Calculated properties

Formula & System & Functional & Remark & ε(0/-1) − E$_{VBM}$, a-Al$_2$O$_3$ [eV] \\
\hline
interstitial-type O defect near the boundary of non-crystalline Al$_2$O$_3$ on non-crystalline SiO$_2$ & depth 3.4 Å in amorphous Al$_2$O$_3$ measured from interface 1, bonds to 1 O and 1 Si in the +1 charge state and to 2 Si in the -2 state & r2SCAN & one site in one model; a metastable level in HSE06; the defect moves or rebonds away from this site; its depth differs with its charge; the same calculation in HSE06 missed its lab check & 1.78 \\